Computed values

| compound | symmetry | system | functional | E_vac − E_CBM [eV] | measured |
|---|---|---|---|---|---|
| CrSb(PO₄)₂ (010) surface | P2₁/m | outermost layer 2 O, subsurface CrSbP₂O₄, from the bulk band edges | r2SCAN+U | 4.71 | - |
| Ba₄Hf₃S₁₀ (001) surface | I4/mmm | outermost layer S, subsurface Ba, from the bulk band edges | HSE06 hybrid DFT | 3.28 | - |
| Ag₂CdSiTe₂Se₂ (113) surface | Fmm2 | outermost layer Ag, subsurface Se, from the bulk band edges | r2SCAN+rVV10 | 4.75 | - |
| Rh2O3(II)-type Fe2O3 | Pbcn | (100) surface, ending in O over Fe, from the bulk band edges | HSE06 hybrid DFT | 3.68 | Fe2O3 (α, R-3c): electron affinity 4.5 eV |
| Ba₄Ir₃TaO₁₂ (10-14) surface | R-3m | outermost layer half a plane of Ba₂O₂, subsurface Ir, from the bulk band edges | HSE06 hybrid DFT | 2.43 | - |
| olivine Mn₂GeO₄ (110) surface | - | outermost layer 2 O, subsurface GeO, from the bulk band edges | HSE06 hybrid DFT | 3.50 | - |
| TlCuHfS₃ (010) surface | Cmcm | outermost layer Tl, subsurface 2 S, from the bulk band edges | r2SCAN meta-GGA | 3.02 | - |
| alpha-B (0001) surface | - | outermost layer B, subsurface B and B, from the bulk band edges | HSE06 hybrid DFT | 3.95 | - |
| β-GaS (0001) surface | - | outermost layer S, subsurface Ga, from the bulk band edges | r2SCAN+rVV10 | 3.88 | - |
| α-MnMoO4-type CrVO₄ (110) surface | - | outermost layer O, subsurface O and Cr, from the bulk band edges | HSE06 hybrid DFT | 3.78 | - |
| Cs(NH3)OH | P21/c | (010) surface, ending in H over NH, from the bulk band edges | r2SCAN+rVV10 | 0.01 | - |
| Rb₃MnH₅ (110) surface | I4/mcm | outermost layer Rb₂H₂, subsurface Rb, from the bulk band edges | HSE06 hybrid DFT | 0.67 | - |
| RbMgCl3 | P63/mmc | (10-11) surface, ending in Rb (out of RbCl) over RbCl3, RbCl and Mg, from the bulk band edges | r2SCAN+rVV10 | 0.53 | - |
| Cu₂MgSiTeSe₃ (001) surface | Cm | outermost layer half a plane of Cu, subsurface 2 Se, from the bulk band edges | r2SCAN meta-GGA | 3.67 | - |
| CaB₃O₅(OH) | Pna2₁ | (010) surface plane, outermost layer OH, subsurface O, from the bulk band edges | r2SCAN meta-GGA | 1.05 | - |
| Ag₂NiGaF₇ (011) surface | Imma | outermost layer 2 F (out of 3 F), subsurface F, from the bulk band edges | HSE06 hybrid DFT | 4.69 | - |